Simulation summary

Ag2 Al1 F6 K1 (space group R-3, #148) by r2SCAN → in-plane (ab) electron effective mass 0.56 m₀, conduction-band effective mass along c 0.60 m₀
Y2CrO6 (space group C2/c) by r2SCAN → electron effective mass along [010] 4.0 m₀, m$_e$* at 13° from c 5.3 m₀, electron mass in a direction 13° away from the perpendicular to the b–c plane 32 m₀
I6 Np1 V1 (space group P-31m, #162) by r²SCAN+U+rVV10 → in-plane (ab) electron effective mass 29 m₀, conduction-band effective mass along c 2.1 m₀
K2 Sb2 Se6 Ti1 (space group C2/m, #12) by r²SCAN+rVV10 → effective electron mass in the a direction 1.6 m₀, electron effective mass along [010] 2.3 m₀
InTaO$_4$ (indium orthotantalate) (space group Pbcn, #60) by r2SCAN → electron effective mass along [010] 0.87 m₀, conduction-band effective mass along c 1.3 m₀, effective electron mass in the a direction 1.5 m₀
Cu3Zn(OH)6Cl2 (space group P-3m1) by r²SCAN+rVV10 → in-plane (ab) electron effective mass 3.1 m₀, conduction-band effective mass along c 45 m₀
Fr2 I4 Yb1 (space group I4/mmm, #139) by r²SCAN+rVV10 → in-plane (ab) electron effective mass 0.32 m₀, conduction-band effective mass along c 0.37 m₀
B1 Be2 Br1 O3 (space group R-3c, #167) by r2SCAN → in-plane (ab) electron effective mass 0.48 m₀, conduction-band effective mass along c 0.43 m₀
Mo1 Te4 W1 (space group Cmm2, #35) by r²SCAN+rVV10 → electron effective mass along [010] 0.65 m₀, conduction-band effective mass along c 0.77 m₀, effective electron mass in the a direction 0.80 m₀
B2 Ca1 Ge1 O6 (space group C2/c, #15) by r2SCAN → electron mass in a direction 2° away from the perpendicular to the b–c plane 0.54 m₀, electron effective mass along [010] 0.72 m₀, m$_e$* at 2° from c 0.98 m₀
Li2 Pb1 Te4 Th1 (space group P2/m, #10) by r²SCAN+rVV10 → electron effective mass along [010] 0.47 m₀, [101]-direction electron mass 0.50 m₀, electron effective mass at 2° from [10−1] 8.8 m₀
Bi1 Gd1 I2 O2 (space group P4mm, #99) by r²SCAN+rVV10 → in-plane (ab) electron effective mass 0.22 m₀, conduction-band effective mass along c 0.59 m₀